crystal; space group; functional; bulk modulus K [GPa]
MgRhCuZn; Pmmm; PBEsol; 134